DFT results

crystal & space group & case & method & remark & result \\
\hline
TiV₂S₅Te & P3m1, #156 & - & r²SCAN+D3(BJ) & without LO-TO splitting & top zone-centre optical mode 416 cm^-1 \\
Ba₄As₂ClBr & P2/m, #10 & on the lattice of Sr4As2ClBr & HSE12s & - & calculated direct band gap 1.252 eV \\
ScZn2 & P6/mmm & - & PET-OMat-S (machine-learned potential) & - & mean atomic volume 17.6 Å3/atom \\
Hg₄SeTe₃ & Pm, #6 & - & PET-OMat-S (machine-learned potential) & - & B_0 35 GPa \\